DFT results

Formula & Space group & Functional & Result \\
\hline
trigonal TlMgRhI6 (thallium magnesium rhodium iodide) & P312 & PBEsol & directionally averaged hole effective mass (harmonic mean) 2.551 m_0; isotropic shear modulus μ (Hill approximation) 7.43 GPa; VRH-averaged elastic modulus E 19.53 GPa; elastic modulus C11 35.23 GPa; elastic modulus C12 17.53 GPa \\
monoclinic ScInNb2S8 (scandium indium niobium sulfide) & P2 & r2SCAN+D3(BJ)-ATM & directionally averaged hole effective mass (harmonic mean) 0.381 m_0; highest zone-center phonon frequency of the computed cell 407.8 cm⁻¹ \\
Ca2SnTe3 & P-3m1 & MVS & directionally averaged hole effective mass (harmonic mean) 0.393 m_0 \\
tetragonal BiCs2PSr2 & P4mm & PBEsol & directionally averaged hole effective mass (harmonic mean) 0.753 m_0; isotropic shear modulus μ (Hill approximation) 7.98 GPa; VRH-averaged elastic modulus E 20.66 GPa; elastic modulus C11 33.52 GPa; elastic modulus C12 5.39 GPa \\
monoclinic GeS2Se2Si & C2 & PBEsol & directionally averaged hole effective mass (harmonic mean) 1.056 m_0; isotropic shear modulus μ (Hill approximation) 14.82 GPa; VRH-averaged elastic modulus E 36.30 GPa; Voigt-Reuss-Hill Poisson ratio ν_VRH 0.224; longitudinal wave speed c_L in a polycrystal 3.377 km s⁻¹ \\
In2AlPAs2 & Cm & rev-vdW-DF2 & directionally averaged hole effective mass (harmonic mean) 0.092 m_0 \\
rhombohedral As2In7P5 & R3m & SCAN+rVV10 & directionally averaged hole effective mass (harmonic mean) 0.119 m_0 \\
Lu4N2O3 & C2/m & PBEsol & directionally averaged hole effective mass (harmonic mean) 2.173 m_0; isotropic shear modulus μ (Hill approximation) 68.19 GPa; VRH-averaged elastic modulus E 175.0 GPa; Voigt-Reuss-Hill Poisson ratio ν_VRH 0.283; longitudinal wave speed c_L in a polycrystal 4.740 km s⁻¹ \\